Computed values

the reaction BH2OC(CH3)(CHC(CH3)(O))* → BHOC(CH3)(CHC(CH3)(O))* + H* on Ru(10-15)
functional: RPBE//rev-vdW-DF2
forward barrier E_a,fwd, referenced to the adsorbed reactant: 0.06 eV
E_TS − E(gas-phase reactant): -1.04 eV

reaction CuO(iPr-amd)* → Cu(iPr-amd)* + O* on Cu(111), iPr-amd: N,N'-diisopropylacetamidinate
functional: RPBE//rev-vdW-DF2
remark: the saddle has no imaginary mode on a rigid slab
forward barrier E_a,fwd, referenced to the adsorbed reactant: 0.83 eV

reaction AlCpI* → AlI* + (Cp)* on Al/Co-terminated CoAl(110)
functional: r2SCAN+rVV10//rev-vdW-DF2
remark: the same calculation in rev-vdW-DF2 missed its lab check; the energy of spin polarization is rev-vdW-DF2's; the program warned about an electronic state; the slab's lower magnetic state isn't used
forward barrier E_a,fwd, referenced to the adsorbed reactant: 0.64 eV

reaction Al(iPr-amd)(CH3)2* → Al(iPr-amd)(CH3)* + CH3* on Al/Ni-terminated NiAl(110), iPr-amd: N,N'-diisopropylacetamidinate
functional: optB88-vdW//rev-vdW-DF2
remark: the same calculation in rev-vdW-DF2 missed its lab check
forward barrier E_a,fwd, referenced to the adsorbed reactant: 0.14 eV
E_TS − E(gas-phase reactant): -0.89 eV

MoN* dissociation to Mo* and N* on the Mo(110) surface
functional: rev-vdW-DF2
remark: this method missed its lab check
forward barrier E_a,fwd, referenced to the adsorbed reactant: 0.52 eV

the reaction Ta((CH3)3CN)(N(CH3)2)2* → Ta(N(CH3)2)2* + (CH3)3CN* on N-terminated ε-TaN(10-11)
functional: r2SCAN+rVV10//rev-vdW-DF2
remark: the same calculation in rev-vdW-DF2 missed its lab check; the saddle has no imaginary mode on a rigid slab
forward barrier E_a,fwd, referenced to the adsorbed reactant: 1.11 eV

reaction cyclo[CH(Si)CHCHCHCH]* → (Cp)* + Si* on Ni/Si-terminated NiSi(111)
functional: RPBE//rev-vdW-DF2
forward barrier E_a,fwd, referenced to the adsorbed reactant: 0.25 eV

the reaction Rh(MeCp)* → Rh* + (MeCp)* on Rh(111)
functional: optB88-vdW//rev-vdW-DF2
remark: the same calculation in rev-vdW-DF2 missed its lab check; DFT didn't follow the whole path
forward barrier E_a,fwd, referenced to the adsorbed reactant: 1.02 eV

reaction N(CH3)2* → CH3NCH2* + H* on Ru/Si-terminated CsCl-type RuSi(110)
functional: optB88-vdW//rev-vdW-DF2
remark: the same calculation in rev-vdW-DF2 missed its lab check
forward barrier E_a,fwd, referenced to the adsorbed reactant: 0.87 eV

SiF2I* → SiFI* + F* on the Si-terminated NbSi2(10-12) surface
functional: optB88-vdW//rev-vdW-DF2
remark: the same calculation in rev-vdW-DF2 missed its lab check
forward barrier E_a,fwd, referenced to the adsorbed reactant: 0.60 eV

elementary step SiH2SiH2* → 2SiH2* on CoSi(100) (Co/Si-terminated)
functional: rev-vdW-DF2
remark: this method missed its lab check; the saddle has no imaginary mode on a rigid slab
forward barrier E_a,fwd, referenced to the adsorbed reactant: 0.64 eV

reaction CCCC* → 2 C2* on Ni-terminated δ-Ni2Si(100) (axes b < a < c)
functional: RPBE//rev-vdW-DF2
forward barrier E_a,fwd, referenced to the adsorbed reactant: 1.41 eV

elementary step *SiCl2I → *SiCl2 + *I on the Si/Ti-terminated (131) facet of TiSi2 (C54 structure, a < b < c)
functional: RPBE//rev-vdW-DF2
forward barrier E_a,fwd, referenced to the adsorbed reactant: 0.47 eV

I loss from SiBr2I* to give SiBr2* and I* on the Si-terminated (10-11) facet of hexagonal-phase MoSi2
functional: optB88-vdW//rev-vdW-DF2
remark: the same calculation in rev-vdW-DF2 missed its lab check; the surface itself rearranges
forward barrier E_a,fwd, referenced to the adsorbed reactant: 0.10 eV

reaction TaH3Cp2* → TaH2Cp2* + H* on Si-terminated TaSi2(10-12)
functional: RPBE//rev-vdW-DF2
remark: it probably has a faster way to split
forward barrier E_a,fwd, referenced to the adsorbed reactant: 0.34 eV
E_TS − E(gas-phase reactant): 0.32 eV

*SiI3OH → *SiI3 + *OH on the Si-terminated (110) facet of Mo3Si
functional: optB88-vdW//rev-vdW-DF2
remark: the same calculation in rev-vdW-DF2 missed its lab check; DFT didn't follow the whole path
forward barrier E_a,fwd, referenced to the adsorbed reactant: 1.14 eV
E_TS − E(gas-phase reactant): -1.21 eV